Calculated properties

DFT-r2SCAN predicts that TiGeSi [Cmcm] has a CIELAB lightness of 77, a CIELAB a* of 1, a color parameter b* of 0.00 and a metric chroma C*_ab of 1. DFT-r2SCAN predicts that Pb2SiS4 [P21/c] has an elastic stiffness C46 of 2.3 GPa. DFT-r2SCAN gives Sc4CoCu2Al [R-3m] a formation energy from the elements of -0.31 eV atom⁻¹. DFT-r2SCAN predicts that Zr6Fe2Ga [Immm] has an ω_p of 1.91 eV, an rms Fermi velocity ⟨v_F²⟩^(1/2) of 1.78 ×10⁵ m/s, a product of electrical resistivity ρ and carrier mean free path λ of 25.9 ×10⁻¹⁶ Ω m², a smallest intraband plasma frequency of 1.84 eV, a maximum plasma frequency of 1.97 eV and a figure of merit ρλ along the optimal transport axis of 23.9 ×10⁻¹⁶ Ω m². DFT-r2SCAN predicts that the 193Ir Mössbauer spectrum of Mg8Ir4B [Fd-3m] has an Ir IS vs. Ir metal of 1.04 mm/s. DFT-r2SCAN predicts that CaMg14Hf [P4/mmm] has a calcium electric field gradient (V_zz) of 0.62 ×10²¹ V/m², a calcium electric field gradient (EFG) asymmetry parameter of 0.00, an absolute value of eQV_zz/h at the calcium nucleus of 0.610 MHz, a highest pure quadrupole resonance frequency of calcium of 0.131 MHz, a hafnium electric field gradient (V_zz) of -3.45 ×10²¹ V/m² and a hafnium electric field gradient (EFG) asymmetry parameter of 0.00. r2SCAN+rVV10 shifted to the HSE06 gap predicts that Cs2RbYCl6 [Pmmn] has an E_onset (direct absorption, α = 1/μm) of 6.61 eV, a theoretical absorption onset relative to the band gap of 0.26 eV, an E_onset (direct absorption, α = 10/μm) of 6.75 eV, an absorption coefficient at 589 nm from direct transitions of 0.00 per μm and an ideal PCE at 0.5 μm absorber thickness (direct transitions only) of 0.0 %. r2SCAN+U predicts that Co(SO4)F [P-1] has an elastic stiffness C44 of 40.3 GPa, an elastic stiffness C55 of 29.9 GPa, an elastic stiffness C66 of 19.9 GPa, an elastic stiffness C14 of 2.6 GPa, an elastic stiffness C15 of -14.0 GPa and an elastic stiffness C16 of 2.2 GPa.